zinc-blende CSi, beryllium at the silicon position, q = -2, defect density 1×10²⁰ cm⁻³, without phonon-carrier scattering; r²SCAN + T-matrix and Boltzmann transport (remark: this method missed its lab check on dopants that give free carriers; the defect's scattering is probably a little low; the change in the bonds probably reaches beyond the atoms calculated); mean phonon-defect scattering rate at 2 THz (force-constant perturbation only): 0.024 ns⁻¹; mean phonon-defect scattering rate at 3 THz (force-constant perturbation only): 0.14 ns⁻¹; mean phonon-defect scattering rate at 4 THz (force-constant perturbation only): 0.56 ns⁻¹; mean phonon-defect scattering rate at 6 THz (force-constant perturbation only): 5.7 ns⁻¹; mean phonon-defect scattering rate at 8 THz (force-constant perturbation only): 63 ns⁻¹; mean phonon-defect scattering rate at 12 THz (force-constant perturbation only): 85 ns⁻¹